First-principles data

Nb₂V₂C₃ (No. 160), Mn atom occupying a Nb lattice site (6-fold site), on 1 of 8 sublattice sites
functional: mBEEF
density of electronic states g(E) within roughly 0.4 eV on either side of the Fermi level: 0.527 states/eV per atom

NbMoRuC (No. 187), Zr atom occupying a Nb lattice site, on 1 of 8 sublattice sites
functional: mBEEF
density of electronic states g(E) within roughly 0.4 eV on either side of the Fermi level: 0.596 states/eV per atom

delta-AuSn (P63/mmc), Si substituting for Sn, 6.25% Si
functional: DFT (PBEsol)
density of electronic states g(E) within roughly 0.4 eV on either side of the Fermi level: 0.321 states/eV per atom

BaSrMgGa₂As₄ (No. 8)
functional: WC
density of electronic states g(E) within roughly 0.4 eV on either side of the Fermi level: 0.151 states/eV per atom

ZrTa₂ (No. 227), neutral Zr-on-Ta antisite defect, cell size N_atoms = 24
functional: r2SCAN+SOC
density of electronic states g(E) within roughly 0.4 eV on either side of the Fermi level: 1.678 states/eV per atom

Ti₃Nb₂W₂N₇ (No. 156), Ta atom occupying a Nb lattice site (site 1 of 2), Ta doping level: 16.7%
functional: TM
density of electronic states g(E) within roughly 0.4 eV on either side of the Fermi level: 0.363 states/eV per atom

Zr6PtGe2 (P31m), neutral Zr vacancy (4-fold site), 27-atom cell
functional: optB86b-vdW
density of electronic states g(E) within roughly 0.4 eV on either side of the Fermi level: 0.970 states/eV per atom

Sr₂Zn₄In₃Ge (No. 21), Tl atom occupying an In lattice site (4-fold site), on 1 of 9 sublattice sites
functional: DFT (PBEsol)
density of electronic states g(E) within roughly 0.4 eV on either side of the Fermi level: 0.380 states/eV per atom

CsCl-type YAl
functional: MS0
remark: doubtful
density of electronic states g(E) within roughly 0.4 eV on either side of the Fermi level: 0.324 states/eV per atom

AgCu2AuSn2 (C2/c), Hg substituting for Ag, 1 in 6
functional: HSE06 hybrid DFT
density of electronic states g(E) within roughly 0.4 eV on either side of the Fermi level: 0.284 states/eV per atom

TaWV2S8 (P-6m2), neutral H interstitial, 36-atom cell
functional: rVV10
density of electronic states g(E) within roughly 0.4 eV on either side of the Fermi level: 0.410 states/eV per atom
spin polarisation in the vicinity of the Fermi level: -20.65 %
net spin magnetic moment per cell: 4.17 μB
largest local spin magnetic moment μ_spin: 0.811 μB

SrIr₂Si₂ (No. 139), neutral Si-on-Ir antisite defect, cell size N_atoms = 45
functional: r2SCAN-L
density of electronic states g(E) within roughly 0.4 eV on either side of the Fermi level: 0.329 states/eV per atom

Fe₁₂PtPd₃ (No. 229)
functional: DFT (PBEsol)
density of electronic states g(E) within roughly 0.4 eV on either side of the Fermi level: 1.196 states/eV per atom
spin polarisation in the vicinity of the Fermi level: -39.02 %
largest local spin magnetic moment μ_spin: 2.696 μB

Ti₆N₂O (No. 162), neutral Ti monovacancy, cell size N_atoms = 27
functional: r2SCAN meta-GGA
density of electronic states g(E) within roughly 0.4 eV on either side of the Fermi level: 0.682 states/eV per atom

CoAu₃Al₆ (No. 156), neutral Co-on-Au antisite defect (next to 7 Al), cell size N_atoms = 40
functional: HISS
density of electronic states g(E) within roughly 0.4 eV on either side of the Fermi level: 0.163 states/eV per atom

ordered Sn₀.₅Ge₀.₅ (No. 115), P atom occupying a Ge lattice site (next to 2 Ge and 2 Sn), on 1 of 16 sublattice sites
functional: DFT (PBEsol)
density of electronic states g(E) within roughly 0.4 eV on either side of the Fermi level: 0.167 states/eV per atom

Ti₅Si₃ (No. 193), Nb atom occupying a Ti lattice site (15-fold site), Nb doping level: 10%
functional: DFT-LDA
density of electronic states g(E) within roughly 0.4 eV on either side of the Fermi level: 0.786 states/eV per atom

ordered Hf₁.₅Zr₀.₅Mn (No. 123), neutral Mn-on-Hf antisite defect (14-fold site), cell size N_atoms = 24
functional: DFT (PBEsol)
remark: doubtful
density of electronic states g(E) within roughly 0.4 eV on either side of the Fermi level: 1.220 states/eV per atom
spin polarisation in the vicinity of the Fermi level: -23.85 %
net spin magnetic moment per cell: 1.305 μB
largest local spin magnetic moment μ_spin: 2.707 μB

Ta₂NbIr (No. 131), neutral Ta monovacancy, cell size N_atoms = 32
functional: HISS
density of electronic states g(E) within roughly 0.4 eV on either side of the Fermi level: 0.435 states/eV per atom

Sc₄Rh₂CuZn (No. 166), neutral Zn monovacancy, cell size N_atoms = 32
functional: BEEF-vdW
density of electronic states g(E) within roughly 0.4 eV on either side of the Fermi level: 0.714 states/eV per atom

HfTi4N (P-1)
functional: DFT (PBEsol)
density of electronic states g(E) within roughly 0.4 eV on either side of the Fermi level: 0.939 states/eV per atom

Ti₂Rh (No. 139), In atom occupying a Rh lattice site, In doping level: 5.56%
functional: DFT (PBEsol)
density of electronic states g(E) within roughly 0.4 eV on either side of the Fermi level: 0.644 states/eV per atom

HfNbNiSi₂ (No. 12)
functional: HISS
density of electronic states g(E) within roughly 0.4 eV on either side of the Fermi level: 0.335 states/eV per atom

Ca2Pd3Bi (R-3m), neutral Pd-on-Bi antisite, 24-atom cell
functional: HSE06 hybrid DFT
density of electronic states g(E) within roughly 0.4 eV on either side of the Fermi level: 0.310 states/eV per atom

Y₈Si₃Te₄Se (No. 166), neutral C interstitial, cell size N_atoms = 32
functional: r2SCAN+SOC
density of electronic states g(E) within roughly 0.4 eV on either side of the Fermi level: 0.277 states/eV per atom

La₂Cr₂C₃ (No. 12), neutral N interstitial, cell size N_atoms = 28
functional: HSE06 hybrid DFT
density of electronic states g(E) within roughly 0.4 eV on either side of the Fermi level: 0.430 states/eV per atom

Au4AgZn2Al (R-3m), neutral Au vacancy (8-fold site), 32-atom cell
functional: r2SCAN+D4
density of electronic states g(E) within roughly 0.4 eV on either side of the Fermi level: 0.265 states/eV per atom

MgRhCuSn (No. 216), In atom occupying a Sn lattice site, In doping level: 25%
functional: WC
remark: doubtful
density of electronic states g(E) within roughly 0.4 eV on either side of the Fermi level: 0.399 states/eV per atom

Ti13Mo13SiC25 (R3)
functional: SCAN+rVV10
density of electronic states g(E) within roughly 0.4 eV on either side of the Fermi level: 0.101 states/eV per atom

W₂Mo₄C₅Si (No. 156)
functional: r2SCAN+SOC
density of electronic states g(E) within roughly 0.4 eV on either side of the Fermi level: 0.322 states/eV per atom

LaRu2GeP (I4mm), neutral Ge-on-Ru antisite, 25-atom cell
functional: r2SCAN-L
density of electronic states g(E) within roughly 0.4 eV on either side of the Fermi level: 0.510 states/eV per atom

TiCoGe (No. 62), Al atom occupying a Ge lattice site, on 1 of 8 sublattice sites
functional: r2SCAN meta-GGA
density of electronic states g(E) within roughly 0.4 eV on either side of the Fermi level: 0.690 states/eV per atom